First-principles data

According to HSE06 hybrid DFT, ZnP<sub>5</sub>S<sub>3</sub> in P-1, triclinic has a computed band gap of 1.64 eV.

At the PBEsol, harmonic level, NdAuSb2 in P4/nmm shows a top of the phonon spectrum by PBEsol of 162 cm⁻¹, a most imaginary phonon (negative, or 0 if there is none) by PBEsol of 0 cm⁻¹, a lowest optical phonon at Γ (negative if imaginary) by PBEsol of 42 cm⁻¹, a mean frequency of Sb's vibrations by PBEsol of 108 cm⁻¹, a root-mean-square displacement of Sb along one axis at 298 K by PBEsol of 0.096 Å and a root-mean-square displacement of Sb along one axis at 0 K by PBEsol of 0.0388 Å.